SOGGA gives Cu5Au3In (space group Imm2) a V/N of 14.2 A^3/atom. HSE06 gives a (10-11)-oriented surface of AgPt2Mg6 (space group P-3m1) (7.2 Å thick layer) (remark: doubtful: it includes the strain energy of another functional's geometry) a surface energy σ of 0.87 J m⁻². HSE06 gives cadmium-site indium (InCd) (site 1 of 3) in Zn2Cd3MgO6 (space group Cm) (on 1 of 6 sublattice sites) a computed max. energy gap near E_F of 1.296 eV and a computed occupied-unoccupied gap of 0.000 eV. SCAN+rVV10 predicts that a (11-20)-oriented surface of Ru2CaO6 (space group P-31m) (5.2 Å thick layer) has an E_vac − E_VBM of 4.86 eV. r2SCAN gives cobalt-site ruthenium (RuCo) in AlFeCo2 (space group Fm-3m) (12.5% Ru doping) a unit cell dimension a of 5.702 Å, an avg. dopant–NN distance (8 neighbors) of 2.503 Å and a relative change in volume per atom of 2.281 %. r2SCAN gives a neutral missing nitrogen atom (VN) in La2Mg2Sb2N (space group I4/mmm) (35-atom supercell, referenced to the pure elements) a ΔE_f of 2.50 eV. r²SCAN+SOC gives a (11-20)-oriented surface of PdPtMg4Ge2 (space group P-6m2) (6.6 Å thick layer) a workfunction of 4.11 eV. r2SCAN predicts that ordered Hg0.2Zn0.8S0.2Te0.5Se0.3 (space group C2) has a formation enthalpy of -0.59 eV atom⁻¹. r2SCAN gives a (100)-oriented surface of RuCrTa6 (space group I4/mmm) (6.7 Å thick layer) an average DOS within approximately ±0.2 eV of the Fermi level of 1.190 states/eV per atom. PBEsol gives In substituting for Si in Be2SnSiP4 (space group I-4) (1 in 5) a computed max. energy gap near E_F of 0.804 eV and a computed occupied-unoccupied gap of 0.000 eV. r²SCAN+D3(BJ)-ATM predicts that a sheet of MoSSe (space group Pmmn) (2 layers) has a cleavage energy of 0.32 J m⁻². LDA predicts that a (11-20)-oriented surface of SnInSb (space group R3m) (8.5 Å thick layer) has an average DOS within approximately ±0.2 eV of the Fermi level of 0.309 states/eV per atom.